Q: What does DFT-r2SCAN give for substitutional antimony on the palladium site (Sb_{Pd}) (site 2 of 3) in tetragonal palladium(II) sulfide (12.5% Sb doping)?
A: The lattice constant a is 6.659 Å, the lattice constant c is 6.641 Å, the mean distance from the doped site to its 4 nearest neighbours is 2.636 Å and the change in volume per atom is 5.876 %.

Task: estimate the DFT-r2SCAN result for Fe substituting for Cu in Hf4PdCu [Cmmm] (1 in 6).
Answer: lattice constant a 4.517 Å, lattice constant b 11.11 Å, lattice constant c 4.514 Å, mean distance from the doped site to its 12 nearest neighbours 2.941 Å and change in volume per atom -0.485 %

Q: What does DFT-PBEsol give for Ru substituting for Fe in MgFeIr2 [P4/mmm] (1 in 8)?
A: The lattice constant a is 2.739 Å, the lattice constant c is 7.397 Å, the mean distance from the doped site to its 12 nearest neighbours is 2.629 Å and the change in volume per atom is 0.628 %.

Task: estimate the DFT-r2SCAN result for La4AgZn2Al [R-3m].
Answer: lattice constant a 5.351 Å, lattice constant c 26.29 Å, density 6.277 g/cm³, mean distance to the nearest neighbour 3.252 Å and shortest distance between two atoms 3.225 Å

Q: What does DFT-r2SCAN give for substitutional lanthanum on the strontium site (La_{Sr}) in Sr₂PdCu₃Sn₄ [C222, no. 21] (1 out of 6)?
A: The lattice constant a is 6.444 Å, the lattice constant b is 6.466 Å, the lattice constant c is 10.71 Å, the mean distance from the doped site to its 18 nearest neighbours is 3.546 Å and the change in volume per atom is -0.569 %.

Q: What does DFT-r2SCAN give for Sr₃In₇Ga₄ [P-1, no. 2]?
A: The lattice constant a is 4.624 Å, the lattice constant b is 9.066 Å and the lattice constant c is 9.512 Å.

Q: What does DFT-r2SCAN give for substitutional arsenic on the phosphorus site (As_{P}) in Hf₂PSe [R3m, no. 160] (25% As doping)?
A: The lattice constant a is 3.645 Å, the lattice constant c is 19.81 Å, the mean distance from the doped site to its 6 nearest neighbours is 2.652 Å and the change in volume per atom is 1.238 %.

Task: estimate the rVV10 result for substitutional scandium on the tantalum site (Sc_{Ta}) in tantalum(IV) sulfide [R-3m, no. 166] (1 out of 8).
Answer: lattice constant a 3.449 Å, lattice constant c 35.81 Å, mean distance from the doped site to its 6 nearest neighbours 2.537 Å and change in volume per atom 1.528 %